Within r2SCAN, W2MoReS8 (space group P-6m2) is found to have a net magnetic moment of 0.1 μB per atom.

Ni4MnCu3 (space group I4/mmm) was studied in LDA, where its net magnetic moment equals 0.6 μB per atom.

V3PdHg8 (space group P4/mmm) was studied in optB88-vdW, where its net magnetic moment equals 0.8 μB per atom.

MnRuPt2Ni4 (space group Pmm2) was studied in TPSS, where its net magnetic moment equals 1.1 μB per atom.